Computed values

Compound  Space group  System  Method  Calculated band gap [eV]
rhombohedral CoPt3  R-3m  (11-20) surface plane, d_slab = 5.4 Å  HSE06  0.00
Ta7Mo  I4/mmm  (100) surface, 4.6 Å film  HSE06  0.00
monoclinic ordered Hg0.4Zn0.6Se0.4S0.4Te0.2  Pm  -  HSE06  0.67
Zr2Co2Sn  P4/mbm  -  SOGGA  0.00
orthorhombic Rb3Li3Zn2CdS6  F222  -  evGW0@r2SCAN  4.21
FrRbMnF6  F-43m  (110) surface, 6.3 Å film  HSE06  5.80
monoclinic Tl2HfCl4I2  C2/m  -  HSE06  3.62
SrScP  -  film, in (100) orientation,, thickness ≈ 10 Å, indices referred to the ordered cell, Zr substituted for the outermost Sc  HSE06  0.00
orthorhombic W7Ag  Cmmm  (010) surface plane, d_slab = 11.1 Å  LDA  0.00
tetragonal ordered NbW0.2Mo0.8  P4/mmm  -  BEEF-vdW  0.00
hexagonal TaNiCu  P-6m2  (11-20) surface plane, d_slab = 6.2 Å  HSE06  0.00
Sr2HfTe4  Pbam  (010) surface, 19.7 Å film  HSE06  1.31